cubic AlNi₃ in Pm3̄m, Cl trapped at a vacancy of Al, Cl next to 12 Ni, including the vacancy's formation, Cl taken from HCl with release of H2, removed Al referred to the pure element by r2SCAN meta-GGA (remark: not checked against measurements; run without spin, though r2SCAN would give the crystal moments) → dissolution energy neglecting zero-point vibrations 5.14 eV, heat of solution with zero-point correction 5.13 eV
added aluminum atom in amorphous silicon oxycarbide with 9% C and no H, charge 0, mean over cells' lowest sites by r²SCAN+rVV10 on r²SCAN geometries (remark: not checked against measurements; the glass is a bond-switching model) → solution energy relative to bulk Al 0.63 eV, solution energy relative to an isolated Al atom -3.11 eV